DFT results

1. InGaZnO4 in the amorphous state, Ga atom (bonded to 4 O; 3.63 Å from the defect) at an O vacancy (charge 0; the missing O was bonded to 1 Ga and 3 Zn; nearest metals Ga at 1.5 Å, Zn at 1.5 Å, Zn at 2.6 Å, Zn at 2.7 Å and Ga at 3.6 Å): r2SCAN meta-GGA (remark: such values missed their lab check; a learned potential made the glass) quadrupole coupling C_Q of ⁷¹Ga -23.7 MHz, field-gradient asymmetry η 0.49
2. amorphous 2:1:1 indium-gallium-zinc oxide, Ga atom (bonded to 5 O at 1.88 to 2.12 Å), defect-free, quenched sample 1: r2SCAN with semicore states (remark: such values missed their lab check; a learned potential made the glass) quadrupole coupling C_Q of ⁷¹Ga -28.6 MHz
3. amorphous 1:2:1 indium-gallium-zinc oxide, Ga atom (bonded to 4 O at 1.80 to 1.93 Å), defect-free, quenched sample 2: LAK on r2SCAN geometries (remark: such values missed their lab check; a learned potential made the glass) quadrupole coupling C_Q of ⁷¹Ga 20.3 MHz
4. Ga2O3 in the amorphous state, Ga atom (bonded to 5 O; 2.90 Å from the defect) at an O vacancy holding one H (charge -1; as H on metal; the missing O was bonded to 3 Ga; nearest metals Ga at 1.3 Å, Ga at 1.8 Å, Ga at 2.5 Å, Ga at 3.0 Å and Ga at 3.1 Å): LAK on r2SCAN geometries (remark: such values missed their lab check; a learned potential made the glass; metals trap two of the electrons, and in HSE06 such forms are almost never as stable as charge +1) quadrupole coupling C_Q of ⁷¹Ga 16.9 MHz
5. amorphous 1:3:2 indium-gallium-zinc oxide, Ga atom (bonded to 5 O; 3.83 Å from the defect) at interstitial H (charge -1; as H on metal; nearest metals Zn at 1.7 Å, Zn at 1.7 Å, Zn at 2.4 Å, Zn at 3.1 Å and In at 3.1 Å): LAK on r2SCAN geometries (remark: such values missed their lab check; a learned potential made the glass; usually not the lowest form at this charge) quadrupole coupling C_Q of ⁷¹Ga -23.4 MHz
6. amorphous 4:2:3 indium-gallium-zinc oxide, Ga atom (bonded to 4 O at 1.81 to 1.92 Å), defect-free, quenched sample 5: r2SCAN with semicore states (remark: such values missed their lab check; a learned potential made the glass) quadrupole coupling C_Q of ⁷¹Ga -21.8 MHz